Crystal, Space group, System, Theory, Remark, Electron affinity χ [eV]
Cs2RbScF6(110) slab, "Fm-3m, No. 225", 13.2 Å thick film, HISS+SOC, -, 1.22
Pb3Sn3SeTe5(110) slab, "P2/m, No. 10", 7.7 Å thick film, mBEEF, -, 4.25
TeAsI, "P21/m, No. 11", "two-dimensional (2D) nanosheet, N = 4 layers", HISS+SOC, -, 4.45
HfSnSSe3, "Pm, No. 6", "two-dimensional (2D) nanosheet, 1 ML", HSE06+D3(BJ), -, 6.00
magnesium cyanamide, -, "(11-20)-oriented slab, around 8 angstroms thick, outermost magnesium swapped out for barium", LDA, -, 1.08
TiSn4Se10, C2/m, "sheet, 2 layers", LDA, -, 5.80
strontium orthogermanate(010) slab, "Fddd, No. 70", 7.8 Å thick film, r²SCAN+D3(BJ)-ATM, -, 2.55
Rb4IrO4(100) slab, "I4/m, No. 87", 8.2 Å thick film, r2SCAN, not the ground state, 1.03
SrCuBi(11-20) slab, "P63/mmc, No. 194", 9.2 Å thick film, LDA, -, 3.50
BaWN3(001) slab, "C2/m, No. 12", 12.4 Å thick film, HSE06, -, 1.66
Na2LiCoH6, -, "(110)-oriented slab, slab thickness of about 7 Å", mTASK, -, 1.18
EuHfS3(100) slab, "Pnma, No. 62", 14.1 Å thick film, r2SCAN, -, 4.17
YSiTe3, "P-31m, No. 162", "two-dimensional (2D) nanosheet, 1 ML", LDA+SOC, -, 4.91
cesium tribromide(010) slab, "Pnma, No. 62", 6.5 Å thick film, PBEsol, -, 3.80
Li2TlCl3(010) slab, "Immm, No. 71", 10.2 Å thick film, r2SCAN, -, 2.44
In2Si2Te5S, -, sheet, HSEsol, doubtful, 4.42
ordered GaP0.5As0.5(010) slab, "P21/m, No. 11", 5.9 Å thick film, r2SCAN, -, 4.83
barium hexafluoroplumbate(11-20) slab, "R-3, No. 148", 7.4 Å thick film, PBEsol, -, 5.98
Cd3HgTe4, P3m1, "(11-20) surface, 6.9 Å film", PBEsol, -, 3.77
PtS2, P63mc, "sheet, 1 layer", r²SCAN+D3(BJ), -, 4.58
BaCaTe4, P4/nbm, "(100) surface, 6.9 Å film", N12, -, 3.49
KAg2VO4(100) slab, "I-42m, No. 121", 5.8 Å thick film, r2SCAN, -, 3.98
Cs2PtHgBr6(100) slab, "I4/mmm, No. 139", 3.9 Å thick film, r2SCAN, -, 4.04
thorium nitride iodide, -, "substitutional Br on the I site (Br_{I}) in a sheet, doped with 25% bromine", PBEsol+D3(BJ)+SOC, -, 3.26
ordered Ga0.6Al0.4P0.4Sb0.6(010) slab, "Cm, No. 8", 8.3 Å thick film, r2SCAN, -, 4.04
karelianite (vanadium sesquioxide), -, "(11-20)-oriented surface, 7.2 Å thick film", HISS, doubtful, 4.21
ordered In0.4Ga0.6As0.2Sb0.8(11-20) slab, "R3m, No. 160", 6.6 Å thick film, r2SCAN, -, 4.47
RbHgSbSe3(001) slab, "P21/c, No. 14", 8.4 Å thick film, PBEsol+D3, -, 2.55
Ba2ZnBi2(100) slab, "Cmc21, No. 36", 7.3 Å thick film, HSE06, -, 2.78
Hf2ZrS4Se2, "C2, No. 5", "two-dimensional (2D) nanosheet, N = 2 layers", r2SCAN, -, 5.14
YCuSTe(100) slab, "P21/c, No. 14", 12.4 Å thick film, r²SCAN+rVV10, -, 3.56
Sn2PtS6, -, "neutral Sn vacancy in a sheet, 27-atom cell", GAM, -, 4.59